First-principles data

intermetallic ZrMnZn4 in No. 216 | HSE12s | net magnetization 0.44 Bohr magnetons per atom
Heusler Co2MnGa in Fm-3m, -2% biaxial strain in the (111) plane | vdW-DF-cx | net magnetization 1.02 Bohr magnetons per atom; vs experiment: unstrained Co2MnGa (L21, Fm-3m): saturation moment per atom = 1.01 μB (spontaneous magnetisation at 4.2 or 5 K)